Calculated properties

We ran r²SCAN on Co1 Ir2 W1 (I4/mmm) and found that its compression modulus is 325 GPa.
When Ge3Cl2Br4 (P-3m1) (+3.6% biaxial strain in the (0001) plane) is calculated with rev-vdW-DF2, the volume per atom is 29.2 Å³/atom.
We ran PET-OMat-S (machine-learned potential) on Fe1 Ir2 Pd1 Ti2 Zn2 (P-4m2) and found that its compression modulus is 191 GPa.
We ran HSE06+BSE on NaAg2AlF6 (Fm-3m) and found that its ground-state direct-exciton binding energy is 2.153 eV.